[BEEF-vdW on rev-vdW-DF2 geometries] pristine (10-10) facet of Ru, ordered monolayer of the thiol C4H10S (R-SH → RS* + ½ H2, R = butyl) (remark: this kind of calculation missed its lab check): packing density with the lower energy per molecule (3.49 vs. 4.36) = 4.36 molecules/nm²
[BEEF-vdW on rev-vdW-DF2 geometries] bare RuAl(110), ordered monolayer of the carboxylic acid C11H5F17O2 (R-COOH → RCOO* + ½ H2, R = 1H,1H,2H,2H-perfluorodecyl) (remark: this kind of calculation missed its lab check; r2SCAN+rVV10's magnetism here may be an artefact): packing density with the lowest energy per molecule among 2.28, 2.66 and 3.19 = 2.66 molecules/nm²
[BEEF-vdW on rev-vdW-DF2 geometries] wurtzite ZnO, clean (10-10) surface, ordered monolayer of the thiol C6H6S (R-SH → RS* + H*, R = phenyl, H* on a surface anion) (remark: this kind of calculation missed its lab check): packing density with the lowest energy per molecule among 2.39, 2.98 and 3.98 = 2.98 molecules/nm²
[optB88-vdW on rev-vdW-DF2 geometries] bare Pt(111), ordered monolayer of the carboxylic acid C12H22O2 (R-COOH → RCOO* + ½ H2, R = undec-10-enyl) (remark: this kind of calculation missed its lab check): packing density with the lowest energy per molecule among 3.75, 4.28 and 5 = 4.28 molecules/nm²
[BEEF-vdW on rev-vdW-DF2 geometries] pristine (-111) facet of monoclinic-phase HfO2, ordered monolayer of the carboxylic acid C8H8O2 (R-COOH → RCOO* + H*, R = benzyl, H* on a surface anion) (remark: this kind of calculation missed its lab check): packing density with the lower energy per molecule (2.29 vs. 4.58) = 2.29 molecules/nm²
[rev-vdW-DF2] pristine (111) facet of Rh, ordered monolayer of the phosphonic acid C8H19O3P (R-PO(OH)2 → RPO3H* + ½ H2, R = octyl) (remark: this kind of calculation missed its lab check): packing density with the lowest energy per molecule among 3.22, 4.02 and 4.6 = 4.02 molecules/nm²
[r²SCAN+rVV10 on rev-vdW-DF2 geometries] anatase-type TiO2 with a clean exposed (101) plane, ordered monolayer of the carboxylic acid C7HF5O2 (R-COOH → RCOO* + H*, R = pentafluorophenyl, H* on a surface anion) (remark: this kind of calculation missed its lab check): packing density with the lowest energy per molecule among 2.07, 2.58 and 3.45 = 2.58 molecules/nm²
[optB88-vdW on rev-vdW-DF2 geometries] bare β-Ga2O3(010), ordered monolayer of the sulfonic acid C8H18O3S (R-SO3H → RSO3* + H*, R = octyl, H* on a surface anion) (remark: this kind of calculation missed its lab check): packing density with the lowest energy per molecule among 1.46, 2.91 and 4.37 = 1.46 molecules/nm²